crystal; method; shortest distance across the interface [Å]; dipole potential step across the interface [eV]
Ti₃AlN (100)/Cu₂ZnSiTe₄ (001) stack; r²SCAN+rVV10; 2.53; -0.64